DFT results

Task: estimate the r2SCAN+SOC result for V2Zn2Ga (Cmcm).
Answer: magnetic anisotropy energy 0.017 meV per magnetic atom

Q: What does r2SCAN+SOC give for Zr3FeN (Cmcm, No. 63)?
A: The magnetic anisotropy energy is 0.29 meV per magnetic atom.

Q: What does r2SCAN+SOC give for SrSnVF6 (P-31c)?
A: The magnetic anisotropy energy is 0.0081 meV per magnetic atom.

Q: What does r2SCAN+SOC give for V3IrPt2 (Imma, No. 74)?
A: The magnetic anisotropy energy is 0.59 meV per magnetic atom.

Q: What does r2SCAN+SOC give for Cs4Mn2PdF12 (I4_1/amd, No. 141)?
A: The magnetic anisotropy energy is -0.19 meV per magnetic atom.

Task: estimate the r2SCAN+SOC result for MgVSn4 (I4/mcm).
Answer: magnetic anisotropy energy 1.7 meV per magnetic atom

Task: estimate the r2SCAN+SOC result for Hf2VMn3 (R-3m, No. 166).
Answer: magnetic anisotropy energy 1.0 meV per magnetic atom

Task: estimate the r2SCAN+SOC result for AgMn2InTe4 (I-42m).
Answer: magnetic anisotropy energy -0.090 meV per magnetic atom

Task: estimate the r2SCAN+SOC result for RhPt4 (R-3m, No. 166).
Answer: magnetic anisotropy energy 2.9 meV per magnetic atom

Task: estimate the r2SCAN+SOC result for Cu2MnInS4 (I-42m, No. 121).
Answer: magnetic anisotropy energy -0.12 meV per magnetic atom

Q: What does r2SCAN+SOC give for Sc2FeGa3 (P6_3/mmc, No. 194)?
A: The magnetic anisotropy energy is 0.099 meV per magnetic atom.